| formula | case | functional | remark | quadrupole coupling C_Q of ¹⁷O [MHz] |
|---|---|---|---|---|
| amorphous InGaZnO4 of low density (5.53 g/cm³) | O atom (bonded to 2 In, 1 Ga and 1 Zn; to 1 In, 1 Ga and 1 Zn without the defect; 3.11 Å from the defect) at an O vacancy holding one H (charge +1; as H on metal; the missing O was bonded to 2 In and 1 Ga; nearest metals In at 2.0 Å, In at 2.2 Å, Ga at 2.9 Å, Ga at 3.1 Å and Zn at 3.2 Å) | HSE06 on r2SCAN geometries | such values missed their lab check; a learned potential made the glass | 5.09 |